First-principles data

crystal	space group	system	method	calculated band gap [eV]
VZrAs	I4/mmm	-	PBEsol	0.0
Ag2AlBTe4	I-4	-	HSE06	2.1
AlPGeS	P3m1	on the lattice of AlPSiS	PBEsol	0.9
Cd6HfO8	Fm-3m	-	DSH+SOC	2.3
Zn2AgRu	P4/mmm	on the lattice of RuCuZn2	HSE06	0.0
Sc4TiO8	C2/m	-0.75% biaxial strain in the (010) plane	DD-r2SCANH	5.2
Cd2AsI	I-42d	at 2 GPa	HSE06	1.6
CaGe3S4	Pm	+2.4% biaxial strain in the (010) plane, other dimensions held	GW (G₀W₀@r2SCAN)	1.2